1. Si₃SbBr [P3m1]: r2SCAN+rVV10 ρ 3.61 g/cm3, signed distance to the hull of all other phases (positive above) 90 meV per atom, cohesive energy of the solid 3.87 eV per atom
2. ordered Ge₀.₂Si₀.₈C [I4̄]: r2SCAN+rVV10 ρ 3.84 g/cm3, signed distance to the hull of all other phases (positive above) 68 meV per atom, cohesive energy of the solid 6.38 eV per atom
3. La2AlVO6 [C2/m]: r2SCAN+U shear modulus 59 GPa, elastic modulus (E) 162 GPa
4. SbSeO₃F₃(001) surface [C2/m]: r2SCAN+rVV10 IP 9.15 eV
5. MnZnCa₃O₆ [R3̄c]: HSE06 theoretical direct gap Eg^dir 4.36 eV
6. AuZnAgSiS₄(211) surface [I4̄]: r2SCAN+rVV10 surface formation energy 0.50 J m-2
7. Pt3AuS4 [Cmmm]: r2SCAN cell volume per atom 19.5 Å3/atom
8. Be₂HgSe₃ [C222₁]: r2SCAN+rVV10 total magnetic moment per atom 0.00 μB per atom
9. BeZnMg₂Te₄ [Pc]: r2SCAN+rVV10 bulk modulus B 46 GPa
10. Ga₃Sr₃Ge₂SbO₁₄(213̄1) surface [P321]: r2SCAN (remark: may be polar) surface formation energy 1.26 J m-2
11. InAs₃O₆ [P2₁]: HSE06 theoretical energy band gap 4.12 eV
12. Ce₂SrO₄ [R3̄m]: r2SCAN cell volume per atom 16.3 Å3/atom